CoNiB2 (Amm2) by r²SCAN => first-neighbor distance r(B–B) 1.80 Å, closest Ni–B contact distance 2.05 Å, closest Co–B contact distance 2.08 Å